First-principles data

We ran GGA-PBEsol on TiSi2C3 in P3m1, No. 156 (biaxially strained by +0.75% in the (0001) plane) and found that its strain energy is 1.555 meV per atom and its half-trace of the in-plane stress tensor (compression negative) is 3.367 GPa.
When B2 MgLa in Pm-3m (+2% uniaxial strain along [001]) is calculated with PET-OMat-S (machine-learned potential), the strain energy is 0.471 meV per atom and the uniaxial stress (+ tensile, − compressive) is 0.263 GPa.
When spinel magnesium orthosilicate (+0.8% axial strain in the [001] direction) is calculated with GGA-PBEsol, the strain energy is 0.446 meV per atom and the uniaxial stress (+ tensile, − compressive) is 2.113 GPa.
We ran PET-OMat-S+D3(BJ) (machine-learned potential) on Nowotny–Juza lithium zinc arsenide (-3% (001) biaxial strain, out-of-plane dimension fixed) and found that its strain energy is 14.13 meV per atom and its half-trace of the in-plane stress tensor (compression negative) is -4.966 GPa.
When Sc2InN3 in I4/mmm, No. 139 (biaxially strained by -0.75% in the (001) plane) is calculated with PET-OMat-S (machine-learned potential), the strain energy is 1.469 meV per atom and the half-trace of the in-plane stress tensor (compression negative) is -2.657 GPa.
When rock-salt sodium bromide in Fm-3m, No. 225 (-2% axial strain in the [001] direction) is calculated with GGA-PBEsol, the strain energy is 1.945 meV per atom and the uniaxial stress (+ tensile, − compressive) is -0.999 GPa.
When zinc-blende CdTe in F-43m (-1.2% biaxial strain in the (001) plane) is calculated with PET-OMAD-S (machine-learned potential), the strain energy is 1.256 meV per atom and the half-trace of the in-plane stress tensor (compression negative) is -0.484 GPa.
We ran PET-MAD-S 1.6 (machine-learned potential) on zinc-blende boron phosphide (biaxially strained by -1.5% in the (111) plane) and found that its strain energy is 7.598 meV per atom and its half-trace of the in-plane stress tensor (compression negative) is -7.179 GPa.
We ran MACE-MPA-0 (machine-learned potential) on rock-salt strontium selenide in Fm-3m, No. 225 (-2.4% axial strain in the [110] direction) and found that its strain energy is 3.771 meV per atom and its uniaxial stress (+ tensile, − compressive) is -1.615 GPa.
We ran LDA on AlBP2 in R3m, No. 160 (+2% [11-20] uniaxial strain, lateral dimensions fixed) and found that its strain energy is 3.921 meV per atom and its uniaxial stress (+ tensile, − compressive) is 3.919 GPa.
We ran PET-OMAD-S (machine-learned potential) on ordered In0.5Ga0.5N in R3m, No. 160 (-0.5% axial strain in the [0001] direction) and found that its strain energy is 0.266 meV per atom and its uniaxial stress (+ tensile, − compressive) is -1.287 GPa.
When zinc-blende aluminum antimonide (biaxially strained by +3% in the (001) plane) is calculated with r²SCAN, the strain energy is 13.78 meV per atom and the half-trace of the in-plane stress tensor (compression negative) is 2.415 GPa.